Calculated properties

When a (010)-oriented ZnCd3Se3Te surface in Cm (6.4 Å film) is calculated with r2SCAN+rVV10, the electron affinity is 3.81 eV.